3C-GeC (+2% biaxial (001) strain at constant perpendicular cell length) was studied in GW (G0W0@PBE), where its calculated E_g^dir equals 3.662 eV.
Ga4TeSeS2 (Pm) was studied in rSCAN, where its m_h* (harmonic average over directions) equals 0.695 m_e.